Calculated properties

Within PBEsol on HSE06 geometries, a Ga-on-As antisite defect paired with substitutional N on the As site in zinc blende GaAs (charge -1, spin 1/2, about C1 symmetry, nucleus: Ga with 1 Ga at 2.45 Å and 3 As at 2.47 to 2.50 Å, 2.45 Å from the atom with the most spin) (remark: the isotropic part lacks core polarization) is found to have a Fermi contact term for ⁶⁹Ga of 193 MHz and a ⁶⁹Ga anisotropic hyperfine parameter b (A∥ = a + 2b) of 14.7 MHz.
Ir at an interstitial site in wurtzite GaN (space group P63mc) (charge +2, spin 1/2, about Cs symmetry, nucleus: Ga with 4 N at 1.95 to 1.97 Å, 3.64 Å from the atom with the most spin) was studied in DD-PBE0 on HSE06 geometries (remark: this charge is never the stable one; the isotropic part lacks core polarization), where its Fermi contact term for ⁶⁹Ga equals 8.00 MHz and its ⁶⁹Ga anisotropic hyperfine parameter b (A∥ = a + 2b) equals 0.45 MHz.